orthorhombic SrMg₅In₇ [Imm2, orthorhombic] by r²SCAN → permittivity at 633 nm (ε1) -21, permittivity at 633 nm (ε2) 29
monoclinic AgSn₂GeTe₄ [P2/m, monoclinic] by r²SCAN+rVV10 → states at Fermi level with spin-orbit coupling 0.26 per eV per atom
monoclinic Li₂UBr₆ [C2/m, monoclinic] by r²SCAN+U shifted to the HSE06 gap → refractive index at long wavelengths 1.85, electronic permittivity 3.41, refractive index at 589 nm 1.90, birefringence at long wavelengths 0.052, birefringence at 589 nm 0.061, Abbe number 23
rhombohedral ordered K₀.₅Na₀.₅PbCl₃ [R3, rhombohedral] by r²SCAN+rVV10 → electron mass (in the ab plane) 1.1 m_e, electron mass (along c) 1.1 m_e